formula  system  theory  mean Bader charge on 3 Ge atoms at 2.7 Å from the defect centre [e]  mean Bader charge on 3 Ge atoms at 3.0 Å from the defect centre [e]  mean Bader charge on 6 Ge atoms at 4.1 Å from the defect centre [e]  mean Bader charge on 2 Ge atoms at 4.9 Å from the defect centre [e]  mean Bader charge on 3 Ge atoms at 5.1 Å from the defect centre [e]  mean Bader charge on 2 Ge atoms at 5.7 Å from the defect centre [e]
Ge  B_Ge-P_Ge pair, expt. lattice, Q = 0  DFT-r2SCAN  0.11  0.15  -0.01  -0.01  0.00  -0.01